DFT results

Within r²SCAN, an H atom (neighbours Ga at 1.62 Å (which has 4 O), In at 2.17 Å (5 O); nearest O at 2.40 and 2.44 Å) at an O vacancy holding two H (charge 0; as two H on metals; the missing O was bonded to 3 In and 1 Ga; nearest metals In at 2.2 Å, In at 2.2 Å, In at 2.2 Å, Ga at 2.3 Å and In at 3.1 Å) in amorphous In-Ga-Zn oxide (In:Ga:Zn = 4:1:1) (remark: such values missed their lab check, which had only other elements; a learned potential made the glass) is found to have an electric quadrupole coupling constant C_Q of the ²H nucleus of 0.077 MHz and an electric-field-gradient (EFG) asymmetry η of 0.03. Within LAK on r²SCAN geometries, an H atom (neighbours Ga at 1.58 Å (which has 3 O), Zn at 1.94 Å (3 O); nearest O at 2.59 and 2.81 Å) at an O vacancy holding two H (charge +2; as one H on metal and a hydroxyl; the missing O was bonded to 1 In, 1 Ga and 2 Zn; nearest metals Ga at 1.8 Å, Zn at 2.1 Å, In at 2.5 Å, Zn at 2.9 Å and Zn at 3.5 Å) in amorphous phase of In-Ga-Zn-O with 4:2:3 cation stoichiometry (remark: such values missed their lab check, which had only other elements; a learned potential made the glass) is found to have an electric quadrupole coupling constant C_Q of the ²H nucleus of 0.076 MHz and an electric-field-gradient (EFG) asymmetry η of 0.28. Within r²SCAN, an H atom (neighbours In at 1.79 Å (which has 4 O); nearest O at 2.69 and 2.86 Å) at an O vacancy holding one H (charge -1; as H on metal; the missing O was bonded to 2 In, 1 Ga and 1 Zn; nearest metals Ga at 2.1 Å, In at 2.1 Å, Zn at 2.4 Å, In at 2.5 Å and In at 3.6 Å) in amorphous phase of In-Ga-Zn-O with 3:2:1 cation stoichiometry (remark: such values missed their lab check, which had only other elements; a learned potential made the glass; metals trap two of the electrons, and in HSE06 such forms are almost never as stable as charge +1; includes a lasting rearrangement of the glass) is found to have an electric quadrupole coupling constant C_Q of the ²H nucleus of 0.053 MHz and an electric-field-gradient (EFG) asymmetry η of 0.03. Within LAK on r²SCAN geometries, an H atom (of a hydroxyl; nearest O at 0.980 and 2.00 Å; its O has In at 2.11 Å (which has 5 O), In at 2.25 Å (6 O)) at interstitial H (charge -1; as a hydroxyl; nearest metals In at 2.5 Å, Zn at 2.7 Å, In at 2.8 Å, In at 2.8 Å and In at 3.1 Å) in amorphous In-Ga-Zn oxide (In:Ga:Zn = 2:1:3) (remark: such values missed their lab check, which had only other elements; a learned potential made the glass; it may ionize in a larger cell; metals trap two of the electrons, and in HSE06 such forms are almost never as stable as charge +1; includes a lasting rearrangement of the glass) is found to have an electric quadrupole coupling constant C_Q of the ²H nucleus of 0.254 MHz and an electric-field-gradient (EFG) asymmetry η of 0.02. Within HSE06 on r²SCAN geometries, an H atom (neighbours Zn at 1.88 Å (which has 4 O), In at 1.90 Å (4 O), Zn at 1.93 Å (4 O); nearest O at 2.83 and 2.84 Å) at an O vacancy holding one H (charge +1; as H on metal; the missing O was bonded to 1 In and 3 Zn; nearest metals Zn at 1.9 Å, In at 1.9 Å, Zn at 2.1 Å, Zn at 2.6 Å and Zn at 3.3 Å) in amorphous In-Zn oxide (In:Zn = 1:1) (remark: such values missed their lab check, which had only other elements; a learned potential made the glass) is found to have an electric quadrupole coupling constant C_Q of the ²H nucleus of -0.037 MHz and an electric-field-gradient (EFG) asymmetry η of 0.79. An H atom (neighbours Ga at 1.62 Å (which has 3 O), In at 2.02 Å (5 O); nearest O at 2.56 and 2.67 Å) at an O vacancy holding one H (charge +1; as H on metal; the missing O was bonded to 1 In and 2 Ga; nearest metals Ga at 1.8 Å, In at 2.0 Å, Ga at 2.7 Å, Zn at 3.2 Å and In at 3.3 Å) in amorphous In-Ga-Zn oxide (In:Ga:Zn = 2:1:1) was studied in r²SCAN (remark: such values missed their lab check, which had only other elements; a learned potential made the glass), where its electric quadrupole coupling constant C_Q of the ²H nucleus equals 0.070 MHz and its electric-field-gradient (EFG) asymmetry η equals 0.25. Within LAK on r²SCAN geometries, an H atom (neighbours In at 1.85 Å (which has 5 O), In at 2.04 Å (5 O); nearest O at 2.44 and 2.69 Å) at an O vacancy holding one H (charge +1; as H on metal; the missing O was bonded to 3 In; nearest metals In at 1.9 Å, In at 2.2 Å, In at 2.3 Å, Ga at 2.9 Å and Ga at 3.5 Å) in amorphous InGaZnO4 generated with a cooling rate of 3 K/ps (remark: such values missed their lab check, which had only other elements; a learned potential made the glass) is found to have an electric quadrupole coupling constant C_Q of the ²H nucleus of 0.061 MHz and an electric-field-gradient (EFG) asymmetry η of 0.22. An H atom (of a hydroxyl; nearest O at 0.970 and 2.37 Å; its O has Ga at 1.92 Å (which has 3 O), In at 2.32 Å (6 O), In at 2.34 Å (6 O)) at an O vacancy holding two H (charge +2; as one H on metal and a hydroxyl; the missing O was bonded to 2 In and 2 Ga; nearest metals Ga at 2.0 Å, In at 2.2 Å, Ga at 2.2 Å, In at 2.7 Å and Ga at 3.4 Å) in amorphous In-Ga-O with In:Ga = 3:1 was studied in r²SCAN (remark: such values missed their lab check, which had only other elements; a learned potential made the glass), where its electric quadrupole coupling constant C_Q of the ²H nucleus equals 0.288 MHz and its electric-field-gradient (EFG) asymmetry η equals 0.04.